Q: What does PBE0 give for a Zn atom occupying an Al lattice site neighboring a F atom occupying an O lattice site (Zn_Al–F_O) in sapphire (alumina)?
A: The binding energy (positive means attraction) for F_O• + Zn_Al× → (F_O-Zn_Al)• is 0.41 eV, the binding energy (positive means attraction) for F_O• + Zn_Al′ → (F_O-Zn_Al)× is 0.85 eV and the binding energy (positive means attraction) for F_O′ + Zn_Al′ → (F_O-Zn_Al)′′ is 0.89 eV.

Q: What does PBE0 give for a C atom occupying an O lattice site neighboring a Be atom occupying a Ga lattice site (C_O–Be_Ga) in beta-gallium oxide in C2/m, No. 12 (remark: Be_Ga–C_O(+5) has rearranged away from the named sites; Be_Ga–C_O(+5) may not be converged)?
A: The binding energy (positive means attraction) for Be_Ga• + C_O•••• → (Be_Ga-C_O)••••• is 4.95 eV.

Task: estimate the hybrid DFT (HSE06) result for F on O's site next to F on O's site in bixbyite In2O3 in Ia-3.
Answer: binding energy (positive means attraction) for F_O• + F_O• → (F_O-F_O)•• -0.34 eV

Q: What does PBE0 give for Y on Hf's site next to a vacancy of O in monoclinic HfO2 in P21/c?
A: The binding energy (positive means attraction) for Y_Hf′ + V_O•• → (Y_Hf-V_O)• is 0.78 eV, the binding energy (positive means attraction) for Y_Hf′ + V_O• → (Y_Hf-V_O)× is 0.54 eV, the binding energy (positive means attraction) for Y_Hf′ + V_O× → (Y_Hf-V_O)′ is 0.05 eV and the binding energy (positive means attraction) for Y_Hf′ + V_O′ → (Y_Hf-V_O)′′ is -0.21 eV.

Q: What does DFT (r2SCAN) give for an Y atom occupying a Zr lattice site neighboring an Y atom occupying a Hf lattice site (Y_Zr–Y_Hf) in ordered Hf₀.₅Zr₀.₅O₂ in Pc, No. 7 (ordered alloy phase) (remark: the host may rearrange around Y_Hf–Y_Zr(+1); the host may rearrange around Y_Hf(+1))?
A: The binding energy (positive means attraction) for Y_Hf• + Y_Zr× → (Y_Hf-Y_Zr)• is 0.07 eV.

Task: estimate the DFT (r2SCAN) result for Se on Si's site next to interstitial Cl in diamond cubic Si in Fd-3m.
Answer: binding energy (positive means attraction) for Se_Si× + Clᵢ• → (Se_Si-Clᵢ)• 1.36 eV

Q: What does hybrid DFT (HSE06) give for an interstitial Cu atom neighboring a C atom occupying a Si lattice site (Cuᵢ–C_Si) in quartz (silica) in P3₂21, No. 154 (remark: C_Si–Cu_i(-2) can rearrange into a lower defect; the host may rearrange around C_Si–Cu_i(-2); some electrons of C_Si–Cu_i(-2) may be the host's own; C_Si–Cu_i can rearrange into a lower defect; the host may rearrange around Cu_i(-1))?
A: The binding energy (positive means attraction) for C_Si× + Cuᵢ′ + e⁻ → (C_Si-Cuᵢ)′′ is 2.06 eV.

Q: What does PBE0 give for a F atom occupying an O lattice site neighboring an Al atom occupying a Zn lattice site (F_O–Al_Zn) in zinc oxide?
A: The binding energy (positive means attraction) for Al_Zn• + F_O• → (Al_Zn-F_O)•• is -0.80 eV.

Q: What does hybrid DFT (HSE06) give for a S atom occupying a P lattice site neighboring a Mg atom occupying an In lattice site (S_P–Mg_In) in indium phosphide?
A: The binding energy (positive means attraction) for Fermi level at the valence band maximum is 0.61 eV, the binding energy (positive means attraction) for Fermi level in the middle of the gap is 0.61 eV, the binding energy (positive means attraction) for Fermi level at the conduction band minimum is 0.61 eV and the binding energy (positive means attraction) for neutral defects is 1.96 eV.

Q: What does PBE0 give for a Mg atom occupying a Zr lattice site neighboring a Mg atom occupying a Zr lattice site (Mg_Zr–Mg_Zr) in baddeleyite (zirconia)?
A: The binding energy (positive means attraction) for Mg_Zr′′ + Mg_Zr× → (Mg_Zr-Mg_Zr)′′ is 0.58 eV and the binding energy (positive means attraction) for Mg_Zr′′ + Mg_Zr′′ → (Mg_Zr-Mg_Zr)′′′′ is -0.60 eV.

Task: estimate the hybrid DFT (HSE06) result for C on Si's site next to S on C's site in 4H-SiC in P63mc (remark: C_Si–S_C(+2) can rearrange into a lower defect; C_Si–S_C can rearrange into a lower defect).
Answer: binding energy (positive means attraction) for C_Si× + S_C•• → (C_Si-S_C)•• 0.82 eV

Task: estimate the hybrid DFT (HSE06) result for a Li atom occupying a Ga lattice site neighboring a Be atom occupying a Ga lattice site (Li_Ga–Be_Ga) in gallium nitride (remark: the host may rearrange around Be_Ga–Li_Ga(+1)).
Answer: binding energy (positive means attraction) for Fermi level at the valence band maximum 1.27 eV

Q: What does hybrid DFT (HSE06) give for O on As's site next to Se on As's site in zinc-blende GaAs in F-43m (remark: the host may rearrange around O_As–Se_As(0); the host may rearrange around O_As(-1))?
A: The binding energy (positive means attraction) for Fermi level at the conduction band minimum is 0.86 eV.

Task: estimate the hybrid DFT (HSE06) result for a N atom occupying an O lattice site neighboring a Hf atom occupying a Ge lattice site (N_O–Hf_Ge) in quartz-type germanium dioxide.
Answer: binding energy (positive means attraction) for Fermi level in the middle of the gap -0.51 eV, binding energy (positive means attraction) for Fermi level at the conduction band minimum -0.62 eV and binding energy (positive means attraction) for neutral defects -0.51 eV

Task: estimate the hybrid DFT (HSE06) result for a W vacancy neighboring a Re atom occupying a W lattice site (V_W–Re_W) in tungstenite (tungsten disulfide) in P6₃/mmc, No. 194 (remark: Re_W–v_W(-3) may not be converged; the donor level of Re_W is probably too deep; v_W(-3) may not be converged).
Answer: binding energy (positive means attraction) for Fermi level at the conduction band minimum 1.27 eV

Task: estimate the hybrid DFT (HSE06) result for an interstitial F atom neighboring a Sn atom occupying an In lattice site (Fᵢ–Sn_In) in IGZO in P2/m, No. 10 (ordered alloy phase) (remark: Sn_In–F_i(0) is lower with its parts further apart; Sn_In–F_i can rearrange into a lower defect; F_i can rearrange into a lower defect).
Answer: binding energy (positive means attraction) for Fermi level in the middle of the gap 0.20 eV, binding energy (positive means attraction) for Fermi level at the conduction band minimum 0.20 eV and binding energy (positive means attraction) for neutral defects 2.28 eV